Task: estimate the RPBE on r2SCAN geometries result for Si_Ta in a-Ir45Ta55 (arithmetic mean over sites) (remark: the same calculation in r2SCAN missed its lab check; a learned potential made the glass; only 2 sites gave a value; sites were chosen for an easy hop of the host's atom).
Answer: activation energy of the vacancy hop relative to that of Ta itself (difference in barriers minus vacancy binding) 0.69 eV